Calculated properties

At the HSE06 level, a regular Si-Si bond with added H and F near the interface of nitrided SiO2 on Si(001) (1.2 Å into the Si from interface 1) (remark: one site in one model; not checked against measurements) shows an Eb relative to isolated H and F atoms (positive if bound), charge state q = 0 before and after binding of 6.84 eV, a binding energy (positive if bound) relative to a free H atom and a free F atom (Fermi level at the VBM of Si) of 6.84 eV, a binding energy (positive if bound) relative to a free H atom and a free F atom (Fermi level at mid-gap of Si) of 6.84 eV and a binding energy (positive if bound) relative to a free H atom and a free F atom (Fermi level at the CBM of Si) of 6.84 eV.